crystal & space group & functional & result \\
\hline
InSbS & C2/m, no. 12 & r2SCAN+rVV10 & in-plane conduction-band effective mass 0.19 m_0; electron density-of-states effective mass 0.33 m_0; effective DOS N_c (T = 300 K) 4.7e+18 per cm³; energy separation to the next conduction band 0.56 eV; hole effective mass 0.65 m_0; in-plane effective mass of holes 2.2 m_0 \\
CuGa2(SeO3)4 & P2_1/c, no. 14 & r2SCAN+rVV10 & in-plane conduction-band effective mass 50 m_0; electron density-of-states effective mass 9.4 m_0; effective DOS N_c (T = 300 K) 7.2e+20 per cm³; splitting between the lowest CB and the next like-spin CB 0.15 eV; in-plane effective mass of holes 36 m_0; valence band DOS mass 14 m_0 \\
Na2Se·5H2O & Cmcm & r2SCAN+rVV10 & in-plane conduction-band effective mass 0.38 m_0; electron density-of-states effective mass 0.40 m_0; effective DOS N_c (T = 300 K) 6.3e+18 per cm³; energy separation to the next conduction band 1.56 eV; hole effective mass 4.7 m_0; in-plane effective mass of holes 3.3 m_0 \\
SiTe & Cm, no. 8 & r2SCAN+rVV10 & in-plane conduction-band effective mass 0.32 m_0; electron density-of-states effective mass 0.99 m_0; effective DOS N_c (T = 300 K) 2.5e+19 per cm³; energy separation to the next conduction band 0.36 eV; hole effective mass 0.50 m_0; in-plane effective mass of holes 0.34 m_0 \\
C7H4BClF3KO & P2_1/c, no. 14 & r2SCAN+rVV10 & in-plane conduction-band effective mass 13 m_0; electron density-of-states effective mass 11 m_0; effective DOS N_c (T = 300 K) 9e+20 per cm³; energy separation to the next conduction band 0.00 eV; valence band DOS mass 32 m_0; effective density of states in the valence band at 300 K 4.5e+21 per cm³ \\
Cr3O8 & C2/m, no. 12 & r2SCAN+U+rVV10 & in-plane conduction-band effective mass 5.5 m_0; electron density-of-states effective mass 6.4 m_0; effective DOS N_c (T = 300 K) 4e+20 per cm³; splitting between the lowest CB and the next like-spin CB 1.04 eV; hole effective mass 7.1 m_0; in-plane effective mass of holes 5.0 m_0 \\
GaSnO2Cl & P21/m & r2SCAN+rVV10 & in-plane conduction-band effective mass 0.96 m_0; electron density-of-states effective mass 2.2 m_0; effective DOS N_c (T = 300 K) 7.9e+19 per cm³; energy separation to the next conduction band 0.92 eV; hole effective mass 2.1 m_0; in-plane effective mass of holes 3.3 m_0 \\
MgMoTeO6 & P2_12_12, no. 18 & r2SCAN+rVV10 & in-plane conduction-band effective mass 1.2 m_0; electron density-of-states effective mass 3.8 m_0; effective DOS N_c (T = 300 K) 1.9e+20 per cm³; energy separation to the next conduction band 0.00 eV; hole effective mass 4.5 m_0; in-plane effective mass of holes 6.1 m_0 \\
MgMn5Cl12 & C2/m, no. 12 & r2SCAN+U+rVV10 & in-plane conduction-band effective mass 1.2 m_0; electron density-of-states effective mass 4.0 m_0; effective DOS N_c (T = 300 K) 2e+20 per cm³; splitting between the lowest CB and the next like-spin CB 0.04 eV; energy offset to the CBM of the other spin channel 0.27 eV; hole effective mass 2.9 m_0 \\
SnSO4 & P2_1/c, no. 14 & r2SCAN & in-plane conduction-band effective mass 1.1 m_0; electron density-of-states effective mass 1.6 m_0; effective DOS N_c (T = 300 K) 5.2e+19 per cm³; energy separation to the next conduction band 0.00 eV; hole effective mass 4.7 m_0; in-plane effective mass of holes 6.9 m_0 \\
PdSe2Cl2 & C2/m, no. 12 & r2SCAN+rVV10 & in-plane conduction-band effective mass 0.87 m_0; electron density-of-states effective mass 4.6 m_0; effective DOS N_c (T = 300 K) 2.5e+20 per cm³; energy separation to the next conduction band 0.42 eV; hole effective mass 0.37 m_0; in-plane effective mass of holes 0.26 m_0 \\
C8H20I4N2O2Pb & C2/c & r2SCAN+rVV10 & in-plane conduction-band effective mass 0.28 m_0; electron density-of-states effective mass 1.4 m_0; effective DOS N_c (T = 300 K) 4.2e+19 per cm³; energy separation to the next conduction band 0.00 eV; hole effective mass 0.40 m_0; in-plane effective mass of holes 0.26 m_0 \\